First-principles data

Crystal	Case	Theory	Remark	Change in electronic energy from quartet to doublet [eV]
gaseous Ti(C5Me5)	name: (pentamethylcyclopentadienyl)titanium	B2GP-PLYP-D3(BJ)//ωB97X-D3(BJ)	the doublet is spin-contaminated, so the true gap may differ much; a ground state's spin is unsure	0.16
gaseous Mo(dmae)2⁺	quartet, cation of: bis(2-dimethylaminoethoxo)molybdenum	r2SCAN-D4//ωB97X-D3(BJ)	the doublet is spin-contaminated, so the true gap may differ much	0.57
gaseous Ta(OMe)⁻	quartet, anion of: methoxotantalum	PBE0-D3(BJ)//ωB97X-D3(BJ)	the doublet is spin-contaminated, so the true gap may differ much	0.32
gaseous PdO⁺	quartet, cation of: palladium monoxide	PBE0-D3(BJ)//ωB97X-D3(BJ)	the doublet is spin-contaminated, so the true gap may differ much	0.41